Calculations on the (210) surface of HfRh₃B (hafnium rhodium boride) in Pm3̄m with r²SCAN+rVV10 yield a work function of 4.2 eV.
With r2SCAN meta-GGA, we obtain for the (111) surface of L12 Co₃Pt a work function of 5.0 eV.
Calculations on the (100) surface of Sc3CoC4 in Immm with r²SCAN+rVV10 yield a work function of 3.8 eV.
With DFT (PBEsol), we obtain for the (110) surface of Hf-Ni-Pd compound HfNi₄Pd in F4̄3m (no spin) a work function of 4.4 eV.
With r2SCAN meta-GGA, we obtain for the (100) surface of Hf-Ta-Ru compound Hf₃TaRu₄ in Im3̄m a work function of 3.5 eV.
With RPBE, we obtain for the (010) surface of Fe-Co-Al compound FeCo₆Al₅ in Cmmm a work function of 4.6 eV.
With r²SCAN+rVV10, we obtain for the (010) surface of Dy3InSe2 in Immm a work function of 3.5 eV.
With r²SCAN+rVV10, we obtain for the (101̄2) surface of TlZrTe₂ (thallium zirconium telluride) in P3̄m1 a work function of 3.9 eV.
Calculations on the (101) surface of Ho₅CuS₄ (holmium copper sulfide) in C2/m with r2SCAN meta-GGA yield a work function of 2.8 eV.
Calculations on the (021) surface of Nb-Pd-Pt compound NbPd₂Pt in Pmmn with r2SCAN meta-GGA yield a work function of 4.7 eV.
With r2SCAN meta-GGA, we obtain for the (211) surface of Pt-Cd compound Pt₈Cd in I4/mmm a work function of 5.0 eV.
Calculations on the (30-31) surface of Zr3Al in P63/mmc with r2SCAN meta-GGA yield a work function of 3.6 eV.
Calculations on the (02-21) surface of Nb4Ru in R-3m with r2SCAN meta-GGA yield a work function of 3.7 eV.
With r2SCAN meta-GGA, we obtain for the (102) surface of Hf-Zn compound Hf₂Zn in I4/mmm a work function of 4.1 eV.
Calculations on the (301) surface of Pr-Pt-Zn compound PrPt₂Zn₄ in P4₂/mnm with r2SCAN meta-GGA yield a work function of 3.7 eV.
Calculations on the (010) surface of CuHg₂Te₃ (copper mercury telluride) in Imm2 with r2SCAN meta-GGA yield a work function of 5.4 eV.
With r2SCAN meta-GGA, we obtain for the (312̄) surface of Ti-V-W compound TiV₄W in C2/m a work function of 4.8 eV.
Calculations on the (120) surface of Ba-In-Bi compound Ba₅In₂Bi₆ in Pbam with r²SCAN+rVV10 yield a work function of 3.2 eV.
Calculations on the (31-1) surface of ScMoN2 in C2/m with r2SCAN meta-GGA yield a work function of 2.6 eV.
With r2SCAN meta-GGA, we obtain for the (013) surface of Fe3GaAl2 in Pmmm a work function of 4.5 eV.
With r2SCAN meta-GGA, we obtain for the (010) surface of KMg2Au3 in Cmcm a work function of 3.6 eV.
With r2SCAN meta-GGA, we obtain for the (101̄3) surface of LiNiSb₂ (lithium nickel antimonide) in P3̄m1 (no spin) a work function of 3.8 eV.
Calculations on the (11-22) surface of Zr5Sn3 in P63/mcm with r2SCAN meta-GGA yield a work function of 3.8 eV.
Calculations on the (010) surface of Ag-Zn-Al compound Ag₄Zn₃Al₂ in P1̄ with r²SCAN+rVV10 yield a work function of 4.4 eV.